acac adsorbed on Al/Ni-terminated NiAl(110) precovered with 6.4 O per nm² (0.94 nm² cell, acac: acetylacetonate) was studied in rev-vdW-DF2 (remark: the search may have missed a lower arrangement of the layer), where its shortest adsorbate-to-substrate O–Al bond distance equals 1.99 Å, its d_max(C-C) within the adsorbate equals 1.48 Å and its C–O bond length in the adsorbate equals 1.32 Å.

atomic O adsorbed on bare Al(111) (coverage 0.91 per nm²) was studied in rev-vdW-DF2, where its shortest O(adsorbate)-Al(surface) bond length equals 1.85 Å.